Simulation summary

a mean-field microkinetic model on RPBE//rev-vdW-DF2 (worse than guessing on published processes) run on Mo5Si3-on-Mo5Si3(110) thermal ALD (Si-terminated starting surface, MoBr4 pulse then SiH3Cl pulse), doses: 10 Pa for 2 s then 100 Pa for 10 s, with 5 s purges (remark: this model missed its lab check; growth from the precursor alone may be false; some by-products' volatility is assumed; no growth of Mo5Si3; that may be false, as this functional puts deposition too far uphill) finished: net Mo growth per cycle (100 °C) = 0.00 atoms/nm², net Si growth per cycle (100 °C) = 0.00 atoms/nm², net Mo growth per cycle (200 °C) = 0.00 atoms/nm², net Si growth per cycle (200 °C) = 0.00 atoms/nm²
optB88-vdW//rev-vdW-DF2 run on the reaction CHC(CH)N* → CHCCH* + N* on Co/Si-terminated CoSi2(110) (remark: not checked against measurements) finished: reaction energy (each species adsorbed separately) = 1.28 eV
r²SCAN on r²SCAN+rVV10 geometries run on free-standing (112) slab of tetragonal (P42/nmc) Hf0.5Zr0.5O2 with 8 cation layers, indices defined for lattice constants 3.6, 3.6, 5.2 Å, hafnium and zirconium occupying alternate planes, double-sided adsorption with 1 HCl per side in a 37 Å² cell (remark: not checked against measurements; it may have no barrier to the lower form; rough, as the bare film leaves this phase; only metastable) finished: energy change from the bare film (per HCl taken up, negative if favorable) = -2.139 eV
DFT (r2SCAN) run on RuTi (space group Pm-3m), vacancy-mediated palladium diffusion, substituting for Ti, as a complex with a vacant Ti site (remark: not checked against measurements; an upper bound; activation energies built on it missed their lab check) finished: migration barrier (in all three dimensions) = 2.56 eV, top of the highest hop in which the guest moves (above the lowest guest-vacancy pair) = 2.46 eV